DFT results

Within PBEsol, SrCaAuP in F4̄3m is found to have a hole effective mass (harmonic mean over directions) of 0.130 mₑ, a Voigt–Reuss–Hill shear modulus of 28.81 GPa, an E_Hill of 73.66 GPa, an elastic stiffness coefficient c11 of 118.5 GPa and an elastic stiffness coefficient c12 of 23.78 GPa.
ZnAgRhH₆ in F4̄3m was studied in r2SCAN, where its hole effective mass (harmonic mean over directions) equals 0.793 mₑ.
Within r²SCAN+D3(BJ)-ATM, LuAl₃O₆ in R3 (remark: doubtful) is found to have a hole effective mass (harmonic mean over directions) of 2.449 mₑ.
CdC₂N₂Se₂ in C2/c was studied in PBEsol (remark: doubtful), where its hole effective mass (harmonic mean over directions) equals 1.256 mₑ.